First-principles data

When the P_N–Be_i complex in wurtzite GaN (P6_3mc, No. 186) (charge +1, spin 1/2, about Cs symmetry, nucleus: P with 1 Be at 2.09 Å and 4 Ga at 2.24 to 2.26 Å, part of the defect, 2.09 Å from the atom with the most spin) is calculated with DD-PBE0 on HSE06 geometries (remark: this charge is never the stable one), the net unpaired spin inside the atomic Voronoi polyhedron is 0.038 electrons.

When the N_O defect in m-HfO2 (threefold O site, charge +4, 1 unpaired electron, N relaxed off the site like an interstitial beside a vacancy, no free-carrier scattering, 1×10²⁰ cm⁻³, direction-averaged) is calculated with PBEsol (partly with r²SCAN force constants) + T-matrix and Boltzmann transport (remark: the same calculation in r2SCAN missed its lab check on dopants that give free carriers; the defect's scattering is probably a little low; leaves out scattering by the defect's spin or reorientation; the host's anharmonic force constants fit less well than usual), the kL (T = 300 K, boundary scattering length 20 nm) is 4.19 W/m·K, the kL (T = 300 K, boundary scattering length 100 nm) is 6.11 W/m·K and the kL (T = 300 K, boundary scattering length 1000 nm) is 8.39 W/m·K.

We ran r²SCAN+rVV10 on the reaction OH* + H* → H2O(g) (recombinative desorption) at two neighbouring top atoms (In-OH and In-H) on otherwise H-covered InN(0001) (H on three top atoms in four, 1.30 nm² cell) (remark: the surface rearranged as it relaxed) and found that its transition-state interatomic distance of the O–H bond made in the reaction is 1.47 Å, its TS bond length of the In–H bond that is cleaved is 1.89 Å, its TS bond length of the In–O bond that is cleaved is 2.12 Å and its lower bound on the imaginary mode frequency at the first-order saddle point is 1080 1/cm.

When the band of the bend of CH bonded to two C and Ru (mixed with the C-C stretch of CH bonded to two C and Ru; the 2nd highest in wavenumber of 5 such; 2 modes per cell) at the reacting site after the step O-H* + RuCp2 → O-Ru(C5H5)* + CpH on hydroxylated α-Al2O3(0001), with 15.3 bridging OH per nm² (1.4 nm² cell) is calculated with r²SCAN+rVV10 (remark: not checked against measurements; the product may have lower forms), the surface-normal component of the infrared intensity per cell is 0.5 km/mol.

We ran PBE0-D3(BJ)/SMD//B3LYP-D4 with no outer waters on the aqueous equilibrium [Mn(H2O)6]³⁺ + C6H5O7³⁻ ⇌ [Mn(C6H5O7)(H2O)3] + 3 H2O (ligand, in any protonation state: citrate) (remark: the same calculation in ωB97M-V/SMD missed its lab check; the method's mean absolute error on like measurements is 10.0 log units) and found that its log10 of the stability constant at 25 °C is 46.2.

When a surface O atom (bonded to 5 Mg, and to Ti of the adsorbate; 0.2 Å above the adsorbate-free surface's top heavy atom) beside the adsorbed product of the step TiCl4 → TiCl3* + Cl* on clean (100)-oriented MgO surface (areal coverage of 0.71 per square nanometer) is calculated with r²SCAN on r²SCAN+rVV10 geometries (remark: the product may have lower forms), the Bader charge on O in the ground state is -1.45 e and the final-state Bader charge of O, including the core-hole charge is -0.89 e.

When a Mn-for-C substitution in 4H-silicon carbide (P6_3mc, hexagonal) (4H polytype, quasi-cubic (k) C site, charge +1, 2 unpaired electrons, Mn relaxed off the site, like an interstitial beside a vacancy) is calculated with HSE06 (remark: from a small supercell, whose images affect the defect strongly), the minimum principal value of the onsite force-constant tensor Φii of the manganese atom is 8.7 eV/Å², the intermediate principal on-site spring constant k_mid of manganese is 23.0 eV/Å² and the largest eigenvalue of the on-site force-constant matrix of Mn is 23.6 eV/Å².

When the Ga_Si–Mn_i complex in diamond cubic Si (charge +1, spin 5/2, about C3v symmetry, nucleus: Si with 4 Si at 2.34 to 2.42 Å and 1 Mn at 2.52 Å, 2.52 Å from the atom with the most spin, mean of 3 alike) is calculated with DD-PBE0 on HSE06 geometries (remark: the isotropic part lacks core polarization), the isotropic part of the ²⁹Si hyperfine tensor is 4.00 MHz and the ²⁹Si dipolar hyperfine coupling T (A∥ = a_iso + 2T) is 0.95 MHz.

We ran r²SCAN+rVV10 on the reaction O-Co(C5H5)* + H2 → O-CoH* + CpH (co-reactant's ligand exchange; following O-H* + CoCp2 → O-Co(C5H5)* + CpH; the grafted Co is bonded to one O and one OH of the surface) on hydroxylated α-cristobalite SiO2(101) with 4.9 single silanols per nm² (surface supercell of 1.63 nm²) (remark: the reference surface isn't in its lowest form) and found that its ΔE_ZPE of the intrinsic activation barrier (adsorbed state → TS) is -0.05 eV.

We ran harmonic transition-state theory on r²SCAN+rVV10//rev-vdW-DF2 on COOH(ads) → CO2(ads) + H(ads) on Al/Cu-terminated θ-CuAl2(101) (remark: the same calculation in rev-vdW-DF2 missed its lab check on barriers) and found that its log10 of the forward rate constant in s⁻¹ at 200 °C is 3.9, its log10 of the forward rate constant in s⁻¹ at 300 °C is 5.5, its log10 of the forward rate constant in s⁻¹ at 400 °C is 6.6 and its log10 of the reverse rate coefficient in s⁻¹ per surface site at 300 °C, for unit coverages of the reacting species is 2.1.

When fluorine in-diffusion at the Mo/Si-terminated tetragonal MoSi2(110) surface (the most weakly bound atom of an adsorbed layer of 9.3 F atoms/nm² (5 per cell), with the others left on the surface, from its most stable site on the surface to that 2.15 to 4.3 Å deep) is calculated with rev-vdW-DF2 (remark: not checked against measurements; metastable, as a structure with a displaced host atom lies lower; a lower route may have been missed; the saddle leads to a state with another adatom moved; not the effective barrier, as the route passes a lower minimum that would trap the atom), the saddle-point energy relative to the initial site, ZPE not included is 4.57 eV.

We ran PBEsol (partly with r²SCAN force constants) + T-matrix and Boltzmann transport on the Mg_In defect in ZnInGaO4 (R3m, No. 160) (ordered model, q = +1, n_def = 1×10²⁰ cm⁻³, without phonon-carrier scattering) (remark: the same calculation in r2SCAN missed its lab check on dopants that give free carriers; the defect's scattering is probably a little low; the real, disordered material conducts heat much less well) and found that its average inverse relaxation time for phonon-defect scattering at 0.5 THz (force-constant change ΔK only) is 0.072 ns⁻¹, its average inverse relaxation time for phonon-defect scattering at 1 THz (force-constant change ΔK only) is 1.4 ns⁻¹, its average inverse relaxation time for phonon-defect scattering at 1.5 THz (force-constant change ΔK only) is 9.9 ns⁻¹ and its average inverse relaxation time for phonon-defect scattering at 2 THz (force-constant change ΔK only) is 30 ns⁻¹.

We ran PBEsol on HSE06 geometries on vanadium incorporated on the zirconium sublattice in monoclinic ZrO2 (charge -2, spin 3/2, about C1 symmetry, nucleus: O with 2 Zr at 1.99 to 2.08 Å and 1 V at 2.17 Å, 2.17 Å from the atom with the most spin) and found that its ¹⁷O isotropic hyperfine coupling constant is 3.12 MHz, its ¹⁷O anisotropic hfi parameter (A∥ − a)/2 is -0.28 MHz, its eQV_zz/h at the ¹⁷O nucleus is -1.21 MHz and its net unpaired spin inside the atomic Voronoi polyhedron is 0.030 electrons.

We ran HSE06-D3(BJ)//r²SCAN+rVV10 on the reaction In (adatom) + As (top layer) → In (top layer) + As (adatom) (an adatom's exchange into the top layer) on clean Si(001)-(2×1) capped with a single atomic layer of As (surface supercell of 2.36 nm²) (remark: not checked against measurements) and found that its reaction energy, E(products) − E(reactants) is 0.78 eV.

We ran RPBE//rev-vdW-DF2 on the reaction Ru(Me-amd)2(CO)2* → Ru(Me-amd)2(CO)* + CO* on Al/Ru-terminated RuAl(110) (Me-amd: N,N'-dimethylacetamidinate) (remark: this method puts whole depositions too far uphill) and found that its ΔE_rxn (species adsorbed separately) is -0.82 eV.

We ran rev-vdW-DF2 on Si3H8* → SiH3SiH2SiH2* + H* on Si-precovered Co/Si-terminated CoSi(100) (13.7 Si/nm²) (A = 1.17 nm²) (remark: this method missed its lab check on clean surfaces' barriers) and found that its Ea from the adsorbed reactant is 0.65 eV, its reverse Ea relative to isolated adsorbed products is 1.69 eV and its transition-state energy referenced to the vapour-phase reactant is 0.07 eV.

When the Ga_Al–V_N complex in 2H-AlN (M_tot = 0 μ_B at q = -1, M_tot = 1 μ_B at q = -2, metastable state at q = -1) is calculated with r²SCAN, the ΔQ (-1/-2) is 2.37 amu^½ Å and the largest single-atom relaxation between charge states -1 and -2 is 0.18 Å.

We ran rev-vdW-DF2 on an ordered monolayer of the carboxylic acid C12H24O2 (R-COOH → RCOO* + H*, R = undecyl, H* on a surface anion) on rutile SnO2, clean (110) surface (3.11 molecules/nm², 2 per cell) (remark: this kind of calculation missed its lab check; sensitive to the slab's thickness) and found that its monolayer thickness (top atom of the uncoated surface to top atom of the molecules, excluding H) is 9.8 Å.

We ran LAK on r²SCAN geometries on an H atom (neighbours In at 1.78 Å (which has 4 O); nearest O at 2.45 and 2.47 Å) at an O vacancy with one H 2.7 Å away (charge 0; as H on metal; the missing O was bonded to 2 In and 2 Zn; the metals nearest to the vacant site are In at 2.0 Å, Zn at 2.0 Å, In at 2.2 Å, Zn at 2.7 Å and Ga at 3.6 Å) in amorphous 5:1:6 indium-gallium-zinc oxide (remark: a learned potential made the glass; this form is never the stable one in HSE06) and found that its local s spin magnetization inside the PAW sphere is 0.016 electrons.

We ran harmonic transition-state theory on r²SCAN+rVV10//rev-vdW-DF2 on the reaction Si(CH3)2(OC(CH3)(CHC(CH3)(O)))* → acac* + Si(CH3)2* on Pt(111) (acac: acetylacetonate) (remark: the same calculation in rev-vdW-DF2 missed its lab check on barriers) and found that its log10 of the forward rate constant in s⁻¹ at 200 °C is 5.8, its log10 of the forward rate constant in s⁻¹ at 300 °C is 7.4, its log10 of the forward rate constant in s⁻¹ at 400 °C is 8.5 and its log10 of the reverse rate coefficient in s⁻¹ per surface site at 300 °C, for unit coverages of the reacting species is 10.5.

We ran LAK on r²SCAN geometries on oxygen-doped AlAs (F-43m) with a dopant concentration of 3.4×10²⁰ atoms/cm³ (1.56% of the arsenic replaced) (periodic dopant array, charge state q = 0, cell fixed to the undoped r2SCAN lattice, local symmetry 3m, no SOC) (remark: not checked against measurements; one dopant per cell can't show mixed charge states) and found that its number of itinerant carriers in the host bands per dopant is 0.00.

When the Cu_Zn–Li_i complex in wurtzite ZnO (charge 0, Cs symmetry, local vibrational mode: the 4th highest of 7) is calculated with r²SCAN (remark: may lie within the host's longitudinal optical band), the angle between the c axis and the displacement of the defect Li atom is 1 degrees.

We ran binary-encounter-Bethe (BEB) theory on Hartree-Fock orbitals with an ωB97M-V threshold on gaseous EtCp (name: ethylcyclopentadienyl radical) (remark: not checked against measurements; its ionization threshold is unsure) and found that its Maxwellian-averaged ionization rate coefficient at an electron temperature of 2 eV is 6.9e-16 m³/s.

When cadmium-doped AlAs (F-43m) with a dopant concentration of 3.4×10²⁰ atoms/cm³ (1.56% of the aluminum replaced) (neutral dopants arranged periodically, cell fixed to the undoped r2SCAN cell) is calculated with r²SCAN (remark: not checked against measurements), the mean lattice strain Δa/a on cell relaxation is 0.106 %, the solute lattice expansion coefficient (linear strain per solute number density) is 3.11 Å^3 and the calculated bandgap shift caused solely by the dopants' lattice strain is 0.005 eV.

When one adsorbed zirconium atom at a step with a triangular microfacet (B type) on the (111) surface of palladium is calculated with transition-state theory on r²SCAN+rVV10 with PBEsol's prefactor (remark: this method missed its lab check on barriers; the adatom is metastable, as it's lower once it enters or rearranges the surface; the slab's magnetism may be an artefact), the per-path rate constant for hopping along the foot of the step at 25 °C is 80000 s⁻¹, the per-path rate constant for hopping along the foot of the step at 100 °C is 2.4e+06 s⁻¹, the per-path rate constant for hopping along the foot of the step at 250 °C is 1.2e+08 s⁻¹ and the per-path rate constant for hopping along the foot of the step at 400 °C is 1e+09 s⁻¹.

We ran r²SCAN+rVV10 on initially bare Ir(100), after adsorbing 27.2 O per nm² (1.18 nm² cell) (remark: a rebuilt layer, which a real surface needn't reach) and found that its mean Bader charge before modification of surface Ir bonded to 1 O of the added atoms is 0.08 e, its avg. Bader partial charge, surface Ir carrying 1 added O, after modification is 0.28 e, its initial mean bond distance to back-bonded Ir neighbours, intact bonds, for surface Ir that takes up 1 added O is 2.712 Å and its mean Ir–Ir back-bond length after modification, intact back bonds of surface Ir bonded to 1 added O is 2.711 Å.

When In-site Sn in the core of the 30° In-core Shockley partial in InP (F-43m, No. 216) (Burgers vector 1/6⟨112⟩, line along ⟨110⟩, glide plane (111), core structure: glide set, with its core atoms paired along the line, one defect per 16.7 Å of line) is calculated with r²SCAN, the dNN(Sn) at the dislocation core, q = +1 is 2.53 Å, the Löwdin atomic charge of Sn at the dislocation core (defect charge state +1) is 0.39 e, the separation between the most favourable binding site and the centre of the dislocation core in charge state +1 is 0.8 Å and the excess Voronoi cell volume in the defect-free core at its preferred segregation site (charge state +1) is 4.2 %.

We ran HISS on Pt on Si's site near the interface of SiO2 on Si(001) (3.6 Å into the Si from interface 1) (remark: one site in one model) and found that its thermodynamic charge-state transition energy (+1/0) from the top of the silicon valence band is 0.06 eV and its thermodynamic charge-state transition energy (0/-1) from the top of the silicon valence band is 1.02 eV.

We ran harmonic transition-state theory on RPBE//rev-vdW-DF2 on the reaction TiCpCl3* → Ti(cyclo[CCHCHCHCH])Cl3* + H* on Al-terminated Al3Ti(110) precovered with 7.1 CH3 per nm² (A = 1.4 nm²) (remark: an adsorbed state may be short-lived; the layer has a lower arrangement that the search missed; the search may have missed a lower arrangement of the layer; the layer is metastable; may be too fast, as any rise to the separated fragments isn't counted; the reactant is unbound in this method, so this means little) and found that its log10 of the forward rate constant in s⁻¹ at 200 °C is -27.3, its log10 of the forward rate constant in s⁻¹ at 300 °C is -20.4 and its log10 of the forward rate constant in s⁻¹ at 400 °C is -15.4.

When a Ga atom (bonded to 5 O; 3.13 Å from the defect) at an O vacancy (charge +2; the missing O was bonded to 1 In, 1 Ga and 1 Zn; nearest metals Ga at 2.0 Å, Zn at 2.3 Å, In at 2.8 Å, Ga at 3.1 Å and Zn at 3.1 Å) in amorphous 1:4:1 indium-gallium-zinc oxide is calculated with r²SCAN (remark: not checked against measurements; a learned potential made the glass; includes a lasting rearrangement of the glass; without the cell's charged background, about 0.2 eV higher per unit of positive charge; with the core hole its sign may differ), the Ga 1s BE shift (initial state only) vs. mean Ga BE of the defect-free film is -0.01 eV and the initial-state gallium 1s core-electron binding energy minus that of the same atom without the defect is 0.06 eV.

When the reactant complex of the gas-phase protolysis Ti(N(CH3)2)2Cl2 + HCOOH → Ti(N(CH3)2)2(HCOO)Cl + HCl (2S+1 = 1) is calculated with ωB97X-D3(BJ), the Ti-Cl internuclear distance for the bond broken in going from reactants to products is 2.33 Å, the Ti-Cl MBO (bond broken on reaction) is 0.81, the H-O internuclear distance for the bond broken in going from reactants to products is 0.99 Å, the H-O MBO (bond broken on reaction) is 0.88, the Ti–O distance (bond formed in the reaction) is 2.41 Å and the MBO of the Ti–O bond that forms in the reaction is 0.22.

When one impact of a neutral 25 eV Ar atom on bare Ge(100), with buckled dimers (p(2×2)) (incident along the normal, on a line that passes 1.00 Å from Ge 1.6 Å below the top and 1.57 Å from Ge 3.0 Å below the top, slab at 0 K) is calculated with r²SCAN molecular dynamics (remark: one trajectory, not a mean), the largest depth attained by Ar along the inward normal from the uppermost host atom (negative above it) is 1.75 Å, the projectile–Ge distance of closest approach is 1.69 Å and the largest recoil energy imparted to any one germanium atom of the target is 6.21 eV.